Simulation summary

HfCoAs2 in P4/nmm, #129 by r²SCAN → site moments (Co) 1.03 μB
USnF6 in P2/c, #13 by r2SCAN+rVV10 → site moments (U) 1.67 μB
KHg2ZnF8 in P-1, #2 by r²SCAN → site moments (Hg) 0.14 μB, site moments (Zn) 0.09 μB
RbFeZrS3 in Cmcm, #63 by r²SCAN → site moments (Fe) 2.87 μB, site moments (Zr) -0.18 μB
Na3CrPu3S8 in R-3m, #166 by r²SCAN → site moments (Cr) 2.88 μB, site moments (Pu) 4.52 μB
TiCoGe in Pnma by r²SCAN → site moments (Co) 0.91 μB
Hf3NbZn8 in P3m1, #156 by r²SCAN → site moments (Nb) 0.77 μB
YZrFe4Si4 in P4/mmm, #123 by r²SCAN → site moments (Zr) 0.05 μB, site moments (Fe) 2.58 μB
Ba2CuSn2F14 in C2/c, #15 by r2SCAN+U → site moments (Cu) 0.77 μB
Hf2VAl3 in P63/mmc, #194 by r²SCAN → site moments (Hf) -0.18 μB, site moments (V) 2.05 μB
C26H28Cl2CuN4O8 in P-1, #2 by r2SCAN+rVV10 → site moments (Cu) 0.62 μB, site moments (Cl) 0.08 μB
chromium antimony triselenide in Pnma, #62 by r2SCAN+rVV10 → site moments (Cr) 2.91 μB, site moments (Sb) 0.03 μB
Ba2AmTeO6 in R-3, #148 by r²SCAN → site moments (Am) 5.33 μB
Rb2CoV2O7 in P-421m, #113 by r2SCAN+U → site moments (Co) 2.50 μB
CrMnCoSi in F-43m, #216 by r²SCAN → site moments (Cr) 2.22 μB, site moments (Mn) -1.54 μB, site moments (Co) 1.31 μB
Fe4Ni5Zn in Pmmm, #47 by r²SCAN → site moments (Zn) -0.04 μB
PuRhH4 in Cmcm, #63 by r²SCAN → site moments (Pu) 4.53 μB, site moments (Rh) 0.12 μB
Cs2MnI5 in P4/mmm, #123 by r2SCAN+U+rVV10 → site moments (Mn) 4.39 μB
Na2Np2HfS6 in C2/m, #12 by r²SCAN → site moments (Np) 3.59 μB, site moments (Hf) 0.06 μB
SrNi2Cu in R-3m, #166 by r²SCAN → site moments (Ni) 0.18 μB
TlCuScF6 in C2, #5 by r2SCAN+U → site moments (Cu) 0.81 μB
KEuZnS3 in Cmcm, #63 by r2SCAN+rVV10 → site moments (Eu) 6.32 μB
Ba8Au2Ga in Cm, #8 by r²SCAN → site moments (Ga) -0.09 μB
Sr2CaNpO6 in P21/c, #14 by r2SCAN+U → site moments (Np) 1.05 μB